formula & theory & remark & log10(k_1/s⁻¹), forward step, T = 200 °C & log10(k_1/s⁻¹), forward step, T = 300 °C & log10(k_1/s⁻¹), forward step, T = 400 °C & log10 of the reverse rate coefficient in s⁻¹ per surface site at 300 °C, for unit coverages of the reacting species \\
\hline
bond scission of adsorbed CH2C(C)CH that gives CH2C(C)C* and H* on ruthenium (10-15) & harmonic transition-state theory on rev-vdW-DF2 & this method missed its lab check on barriers & 9.0 & 9.8 & 10.3 & 7.4 \\